Formula, Space group, Case, Method, Result
cubic Ru2MnSb, Fm-3m, -, r2SCAN, magnetization M 0.00 μ_B/atom
triclinic SiPNCl6, P-1, -, r2SCAN+D4, E_form -1.06 eV atom⁻¹
LiCrTi2O6, I41/amd, -, r2SCAN, E_form -2.92 eV atom⁻¹
delafossite CuBO2, -, -, r2SCAN+rVV10, magnetization M 0.00 μ_B/atom
triclinic Fe4Br3F5, P1, -, r2SCAN+rVV10, E_form -1.68 eV atom⁻¹
rhombohedral LiMn2Rh5Sb2, R3m, -, r2SCAN, shear modulus G 53 GPa; tensile modulus 145 GPa
YIr5, P6/mmm, -, r2SCAN, density 16.91 g/cm3; energy relative to the most stable decomposition products 135 meV atom⁻¹; cohesive energy (E_coh) 6.92 eV atom⁻¹; density of states at the Fermi level 1.20 per eV per atom
orthorhombic Li2AgAs, Cmcm, -, r2SCAN+rVV10, E_form -0.51 eV atom⁻¹
rhombohedral HoMgCu3Ag, R3m, ISPIN = 1, r2SCAN, density 8.25 g/cm3; density of states at the Fermi level 0.421 per eV per atom
orthorhombic Lu2Mn3Rh, Cmcm, -, r2SCAN, maximum local magnetic moment 3.61 Bohr magnetons; spontaneous magnetization 0.00 T; abs((N_↑ − N_↓)/(N_↑ + N_↓)) at E_F 0.0 %; energy by which FM order is favored over the best competing order -187.7 meV per magnetic atom
triclinic (S2Cl)(AsF6), P1, -, r2SCAN+D4, E_form -1.62 eV atom⁻¹
cubic NaLiO, P213, -, HSE06, computed minimum direct band gap 4.32 eV